Computed values

At the optB88-vdW//rev-vdW-DF2 level, the reaction SiH2OC(CH3)(CHC(CH3)(O))* → SiHOC(CH3)(CHC(CH3)(O))* + H* on Si-terminated NiSi2(111) (remark: the same calculation in rev-vdW-DF2 missed its lab check) shows an activation energy (E_a) relative to the adsorbed reactant state of 0.60 eV.
At the PBE0-D3(BJ) level, the gas-phase reaction Ru(allyl)2(CO)2 + H2 → Ru(allyl)H(CO)2 + propene (remark: not checked against measurements) shows a molar enthalpy of reaction, Δ_rH_m, at 298 K of 24.7 kJ/mol and a ΔS_rxn at 298 K and 1 bar of 80 J/(mol K).